DFT results

Formula  Symmetry  Functional  Remark  Result
Ni2W2Si3Ge  No. 99  MACE-MPA-0 (machine-learned potential)  doubtful: the cell is unstable against strain in DFT  shear modulus (Hill average) 29.62 GPa; Young's modulus (Hill average) 84.72 GPa; elastic constant C11 224.3 GPa; elastic constant C12 183.1 GPa; elastic constant C13 176.8 GPa; elastic constant C33 317.3 GPa
CO2  Pnma  rVV10  -  theoretical smallest direct gap 6.354 eV